r²SCAN+rVV10 run on RbGaBr4 (space group Pnma) finished: per-atom electron population of the occupied Rb(4p) states = 6.0, rubidium 4p band centre (filled states only, valence band top at zero) = -9.12 eV, per-atom electron population of the occupied Ga(4s) states = 0.9, gallium 4s band centre (filled states only, valence band top at zero) = -6.92 eV, per-atom electron population of the occupied Ga(4p) states = 1.6, per-atom electron population of the occupied Br(4p) states = 5.4
r²SCAN+rVV10 run on CrTe5 (space group P2/m) finished: g(EF) = 0.22 per eV per atom